Calculated properties

compound & symmetry & system & method & remark & ΔE_sub [eV] \\
\hline
Sn3Ge2SiN8 & Imm2 & Ga substituting for Ge, 1 in 4 & MS2 & doubtful: it includes the strain energy of another functional's geometry & 0.66 \\
Al2 Ga5 Sb7 & #44 & Si_Ga defect (site 1 of 3), 1 out of 10 & DFT-PBEsol & doubtful & 1.19 \\
C2 Si1 Ti1 & #156 & Bi_Si defect (site 4 of 4), 1 out of 12 & LAK & doubtful: it includes the strain energy of another functional's geometry & 4.11 \\
In6P5As & C222 & Mg substituting for In (next to 1 As and 3 P), 1 in 12 & DFT (LDA) & doubtful: it includes the strain energy of another functional's geometry & 0.10 \\
TaNbCN & R3m & Ti substituting for Nb, 1 in 7 & DFT-PBE & - & -1.15 \\
C1 O2 Ti2 & #119 & P_C defect, 1 out of 5 & PET-OMat-S+D3(BJ) (machine-learned potential) & - & -1.45 \\
Co3 Ni1 Si8 & #221 & In_Si defect, 1 out of 16 & revPBE & doubtful: it includes the strain energy of another functional's geometry & 2.03 \\
C6 Si5 Sn1 & #6 & Ga_Si defect (site 1 of 5), 1 out of 10 & DFT-PBEsol & - & 2.25 \\